A Si atom (in C4H13N2O3Si; bonded to H and 2 N, and to O of the surface) of the adsorbed product of the step O-SiH(NMe2)2* + O3 → O-SiH(NMe2)(NMeCH2-OOOH)* (earlier: SiH(NMe2)3 binds at O-H and loses NMe2 as HNMe2) on silanol-terminated SiO2 (α-cristobalite, (101) face) with 4.9 single ≡Si–OH sites per nm² (coverage 0.61 per nm²) was studied in r2SCAN on r2SCAN+rVV10 geometries (remark: the product may have lower forms), where its Bader charge of Si (ground state) equals 3.01 e, its Bader charge of Si (with the core hole, counting its charge) equals 2.84 e and its adsorbate's gain of Bader electrons with the core hole (which overstates the charge transfer) equals 0.22.